Computed values

amorphous 83.2HfO₂–8.1Al₂O₃–8.6ZrO₂ (mol%)
functional: r2SCAN+rVV10
remark: a learned potential made the glass
harmonic heat capacity (500 K): 0.359 J/(g K)
harmonic heat capacity (600 K): 0.372 J/(g K)

amorphous Zr₆₈P₁₉Si₈Pt₅ alloy
functional: r2SCAN meta-GGA
remark: a learned potential made the glass
harmonic heat capacity (100 K): 0.187 J/(g K)
harmonic heat capacity (150 K): 0.239 J/(g K)
harmonic heat capacity (200 K): 0.265 J/(g K)
harmonic heat capacity (250 K): 0.280 J/(g K)
harmonic heat capacity (300 K): 0.289 J/(g K)
harmonic heat capacity (400 K): 0.299 J/(g K)